Compound & Symmetry & System & lab value & Method & Effective mass of electrons [mₑ] \\
\hline
orthorhombic Sc$_3$BAl$_2$N$_6$ & Amm2 & - & - & DFT (PBEsol) & 0.72 \\
monoclinic Sc$_2$GaAlO$_6$ & Cm & - & - & DFT (PBEsol) & 0.57 \\
2H-silicon carbide & P6$_3$mc & +1.6% biaxial strain parallel to (10-10) & unstrained SiC (phase not stated): electron mass 0.6 m_e (mean value) & DFT (PBE) & 0.37 \\
hexagonal Sc$_2$O$_2$S (scandium oxysulfide) & P6$_3$/mmc & +1.5% axial strain in the [1-100] direction & - & revPBE & 0.82 \\